Simulation summary

compound	symmetry	method	remark	result
trigonal TlGeSbBr₆	P312, No. 149	PBEsol	without LO-TO splitting	highest-frequency Γ mode without LO–TO splitting 178 cm^-1
orthorhombic In₇N₂PAs₄	Imm2, No. 44	rMS-RPBEl	doubtful: it includes the strain energy of another functional's geometry	ΔE_f 0.05 eV per atom